Simulation summary

1. SbTe in P-3m1: rev-vdW-DF2 density 6.38 g/cm^3, E_hull (compound itself excluded from the hull) 1 meV per atom, electronic density of states at the Fermi level N(EF) 0.02 per eV per atom
2. Pb3CdSe4 in R-3m: r2SCAN+rVV10 density 7.98 g/cm^3, E_hull (compound itself excluded from the hull) 25 meV per atom, energy of cohesion 3.32 eV/atom
3. PdSnSe2 in Imma: r2SCAN+rVV10 density 6.66 g/cm^3, E_hull (compound itself excluded from the hull) 112 meV per atom, energy of cohesion 3.68 eV/atom, electronic density of states at the Fermi level N(EF) 0.07 per eV per atom
4. CaGeTe2 in P4/mmm: r2SCAN+rVV10 density 5.20 g/cm^3, energy of cohesion 3.74 eV/atom
5. defect-spinel dialuminum trisulfide: hybrid DFT (HSE06) density 2.69 g/cm^3, E_hull (compound itself excluded from the hull) -66 meV per atom; vs expt.: Al2S3 (γ, ordered-vacancy wurtzite type, trigonal): density 2.36 g/cm³
6. SrFe2OS2 in Pmmn: DFT (r2SCAN) density 4.13 g/cm^3, E_hull (compound itself excluded from the hull) -7 meV per atom, energy of cohesion 4.79 eV/atom
7. Ca2Ru3Ir2B4 in Fmmm: DFT (r2SCAN) density 8.87 g/cm^3, E_hull (compound itself excluded from the hull) 66 meV per atom, energy of cohesion 6.12 eV/atom, electronic density of states at the Fermi level N(EF) 0.55 per eV per atom
8. BiSbSeBr in R-3m: r2SCAN+rVV10 density 6.38 g/cm^3, E_hull (compound itself excluded from the hull) 19 meV per atom, energy of cohesion 2.84 eV/atom
9. Bi4Te5S in R-3m: r2SCAN+rVV10 density 7.44 g/cm^3, E_hull (compound itself excluded from the hull) 3 meV per atom, energy of cohesion 2.85 eV/atom
10. Zn3BeTe4 in P-43m: DFT (r2SCAN) density 5.49 g/cm^3, E_hull (compound itself excluded from the hull) 12 meV per atom, energy of cohesion 2.69 eV/atom
11. Sc7Sn3N2 in I4/mmm: DFT (r2SCAN) density 5.02 g/cm^3, E_hull (compound itself excluded from the hull) 15 meV per atom, energy of cohesion 5.18 eV/atom, electronic density of states at the Fermi level N(EF) 0.52 per eV per atom
12. Zr3Co3Tl in Cmcm: DFT-PBEsol density 9.38 g/cm^3, electronic density of states at the Fermi level N(EF) 0.72 per eV per atom